Computed values

| crystal | space group | functional | result |
|---|---|---|---|
| RhLa4Se2S | P2/m | r2SCAN+rVV10 | shortest La–Rh distance 2.85 Å; shortest La–S distance 2.94 Å; shortest La–Se distance 3.04 Å |
| Ba2Cu3AgAs4 | P-4m2 | r2SCAN | shortest Cu–As distance 2.53 Å; shortest Ag–As distance 2.66 Å; shortest Ba–As distance 3.38 Å |
| ZnZr2Ge | P21/m | r2SCAN | shortest Zn–Ge distance 2.51 Å; shortest Zr–Ge distance 2.79 Å; shortest Zr–Zn distance 2.79 Å |
| MgAl5S8 | F-43m | r2SCAN | shortest Al–S distance 2.32 Å; shortest Mg–S distance 2.38 Å |
| SnPt2La6 | Immm | r2SCAN | shortest La–Pt distance 2.87 Å; shortest La–Sn distance 3.28 Å |
| CaLaMnTiO6 | Pc | r2SCAN+U | shortest Mn–O distance 1.89 Å; shortest Ti–O distance 1.94 Å; shortest Ca–O distance 2.38 Å; shortest La–O distance 2.40 Å |
| ScPd7Te2 | I4/mmm | r2SCAN | shortest Pd–Te distance 2.69 Å; shortest Pd–Pd bond length 2.80 Å; shortest Sc–Pd distance 2.80 Å |
| Y2LiKO4 | Cmcm | r2SCAN | shortest Li–O distance 1.90 Å; shortest Y–O distance 2.25 Å; shortest K–O distance 2.81 Å |